Simulation summary

With r2SCAN, we obtain for tetragonal CeK2RbF8 (space group No. 119) a μ_Ce of -0.04 μB and a μ_F of 0.13 μB. With r2SCAN, we obtain for MgCoPt2 (space group P4/mmm) a μ_Co of 2.23 μB and a μ_Pt of 0.21 μB. Calculations on cubic IrCeRa2O6 (space group No. 225) with r2SCAN yield a μ_Ce of -0.06 μB, a μ_Ir of 0.48 μB and a μ_O of 0.06 μB. With r2SCAN, we obtain for cubic In5Gd3O12 (space group No. 230) a μ_Gd of 6.91 μB. Calculations on tetragonal Ni4Co3V (space group No. 139) with r2SCAN yield a μ_V of -0.62 μB and a μ_Ni of 0.56 μB. Calculations on tetragonal CuEuTeF (space group No. 129) with r2SCAN yield a μ_Eu of 6.76 μB. Calculations on trigonal MoTlCsBr6 (space group No. 163) with r²SCAN+U+rVV10 yield a μ_Tl of -0.23 μB, a μ_Mo of 2.23 μB and a μ_Br of -0.08 μB. With r²SCAN+U, we obtain for orthorhombic VCrZnO4 (space group No. 74) a μ_Cr of 2.43 μB and a μ_V of -1.51 μB.